r²SCAN-D4//ωB97X-D3(BJ) gives the ligand-exchange pathway from WO(CH3)2F2 + Al(CH3)3 to WO(CH3)3F + Al(CH3)2F in the gas phase (remark: not checked against measurements) a transition-state enthalpy at 298 K (relative to the separated reactants, singlet path, step 2 of 2) of -61.1 kJ/mol.

PBE0-D3(BJ)//ωB97X-D3(BJ) predicts that the ligand-exchange pathway from MoOF4 + Al(C2H5)3 to MoO(C2H5)F3 + Al(C2H5)2F in the gas phase (remark: not checked against measurements) has a transition-state enthalpy at 298 K (relative to the separated reactants, singlet path, step 2 of 2) of -59.0 kJ/mol.

PBE0-D3(BJ)//ωB97X-D3(BJ) gives the gas-phase reaction Hf(CH3O)(MeCp)2(CH3) + HOSiH2OSiH2OH → Hf(OSiH2OSiH2OH)(CH3O)(MeCp)(CH3) + MeCpH (path: direct proton transfer from the second OH; second reactant: a molecular model of a pair of neighbouring silanols; surface modeled: silica; MeCpH: 1-methylcyclopentadiene) (remark: not checked against measurements; part of the path wasn't followed, so the barrier may be higher) a transition-state enthalpy at 298 K (relative to the separated reactants, singlet path, step 1 of 2) of 17.3 kJ/mol.

r²SCAN-D4//ωB97X-D3(BJ) predicts that the gas-phase ligand exchange NbBr5 + Al(N(CH3)2)3 → Nb(N(CH3)2)Br4 + Al(N(CH3)2)2Br (remark: not checked against measurements) has a transition-state enthalpy at 298 K (relative to the separated reactants, singlet path, step 2 of 2) of -89.2 kJ/mol.

PW6B95-D3(BJ)//ωB97X-D3(BJ) predicts that the gas-phase ligand exchange Ni(Me-amd)2 + AlH3 → NiH(Me-amd) + AlH2(Me-amd) (Me-amd: N,N'-dimethylacetamidinate) (remark: not checked against measurements; spin-contaminated) has a transition-state enthalpy at 298 K (relative to the separated reactants, singlet path, step 1 of 2) of -141.7 kJ/mol.

ωB97M-V//ωB97X-D3(BJ) predicts that the gas-phase protolysis Mo(CH2CHCH2)4 + HI → Mo(CH2CHCH2)3I + CH3CHCH2 (remark: this method missed its lab check on activation energies) has a transition-state enthalpy at 298 K (relative to the separated reactants, singlet path, step 2 of 2) of 27.4 kJ/mol.

PBE0-D3(BJ)//ωB97X-D3(BJ) gives the gas-phase ligand exchange Ni(CH2CHCH2)Cp + BCl3 → NiCpCl + BCl2CH2CHCH2 (remark: not checked against measurements; spin-contaminated) a transition-state enthalpy at 298 K (relative to the separated reactants, singlet path, step 1 of 2) of 27.1 kJ/mol.

PW6B95-D3(BJ)//ωB97X-D3(BJ) predicts that the gas-phase reaction between Ir(acac)(CO)2 and AlH(CH3)2 that forms IrH(CO)2 and Al(acac)(CH3)2 (acac: acetylacetonate) (remark: not checked against measurements; a lower saddle may exist) has a transition-state enthalpy at 298 K (relative to the separated reactants, singlet path, step 2 of 2) of -132.8 kJ/mol.

PW6B95-D3(BJ)//ωB97X-D3(BJ) gives the ligand-exchange pathway from WOF4 + Al(C2H5)3 to WO(C2H5)F3 + Al(C2H5)2F in the gas phase (remark: not checked against measurements) a transition-state enthalpy at 298 K (relative to the separated reactants, singlet path, step 1 of 2) of -40.5 kJ/mol.

ωB97M-V//ωB97X-D3(BJ) gives the gas-phase ligand exchange NbI5 + BCl3 → NbClI4 + BCl2I (remark: not checked against measurements) a transition-state enthalpy at 298 K (relative to the separated reactants, singlet path, step 1 of 2) of 6.3 kJ/mol.

PW6B95-D3(BJ)//ωB97X-D3(BJ) predicts that the ligand-exchange pathway from TaH2Br3 + AlH3 to TaH3Br2 + AlH2Br in the gas phase (remark: not checked against measurements) has a transition-state enthalpy at 298 K (relative to the separated reactants, singlet path, step 1 of 2) of -120.8 kJ/mol.